DFT results

crystal, symmetry, method, result
3R-silver aluminum oxide, -, r²SCAN shifted to the HSE06 gap, "refractive index for 589 nm light polarised normal to the c axis 2.36; n (E ∥ c, λ = 589 nm) 2.24"
indium tin telluride In3Sn4Te8, "C2/m, #12", r²SCAN+rVV10, worst-axis resistivity scaling figure of merit ρ_0 × λ 43.2 ×10⁻¹⁶ Ω m²